First-principles data

Task: estimate the DFT-PBE result for ZrTiN2 (space group P4/mmm).
Answer: density 6.296 g/cm³, mean distance to the nearest neighbour 2.224 Å, lattice constant a 3.148 Å, lattice constant c 4.447 Å and shortest distance from Ti to another atom 2.224 Å

Q: What does DFT-r2SCAN give for As2GeS2Te2 (space group Cm)?
A: The mean distance from the As site to its first shell of neighbours is 2.785 Å.